Simulation summary

ordered In$_{0.5}$Ga$_{0.5}$Se (space group Pmn2$_1$) / LDA / hole effective mass m$_h$* harmonically averaged over directions: 0.302 m_e
ScAlO3 (space group R-3c) / r²SCAN+D3(BJ)-ATM / hole effective mass m$_h$* harmonically averaged over directions: 0.937 m_e
RbAlBr$_3$Cl$_3$ (space group P1) / r2SCAN (remark: doubtful) / hole effective mass m$_h$* harmonically averaged over directions: 6.554 m_e
CuC2NH2I (space group P-1) / rVV10 (remark: doubtful) / hole effective mass m$_h$* harmonically averaged over directions: 0.947 m_e
CsMgAgTe2 (space group Cmme) / r2SCAN (remark: doubtful) / hole effective mass m$_h$* harmonically averaged over directions: 0.817 m_e
B$_5$PAsSb$_3$ (space group R3m) / r²SCAN+rVV10 / hole effective mass m$_h$* harmonically averaged over directions: 0.218 m_e
ZrNbO$_4$F (space group P222$_1$) / TM / hole effective mass m$_h$* harmonically averaged over directions: 1.865 m_e
K$_2$OsO$_2$BrCl$_3$ (space group Fmm2) / r2SCAN (remark: doubtful) / hole effective mass m$_h$* harmonically averaged over directions: 2.089 m_e
Rb$_4$ZnP$_2$ (space group R$\bar{3}$m) / r²SCAN+SOC / hole effective mass m$_h$* harmonically averaged over directions: 2.036 m_e
KTlS (space group P21/m) / r2SCAN / hole effective mass m$_h$* harmonically averaged over directions: 0.973 m_e
CsKLi$_2$Se$_2$ (space group P4mm) / TASK / hole effective mass m$_h$* harmonically averaged over directions: 1.141 m_e
NaLiZnTe$_2$ (space group P3m1) / MVS / hole effective mass m$_h$* harmonically averaged over directions: 0.594 m_e
Pb$_4$ZnS$_3$Se$_2$ (space group I4mm) / TASK / hole effective mass m$_h$* harmonically averaged over directions: 0.672 m_e
ZnSc$_2$GeN$_4$ (space group I$\bar{4}$) / vdW-DF3-opt1 (remark: doubtful) / hole effective mass m$_h$* harmonically averaged over directions: 3.279 m_e
RbBrCl$_2$ (space group P6$_3$/mmc) / LDA / hole effective mass m$_h$* harmonically averaged over directions: 1.910 m_e / elastic stiffness coefficient c$_{11}$: 14.56 GPa / elastic stiffness coefficient c$_{12}$: 11.40 GPa / elastic stiffness coefficient c$_{13}$: 11.38 GPa / elastic stiffness coefficient c$_{33}$: 19.35 GPa
Sc7InN8 (space group I4/mmm) / r2SCAN (remark: doubtful) / hole effective mass m$_h$* harmonically averaged over directions: 0.368 m_e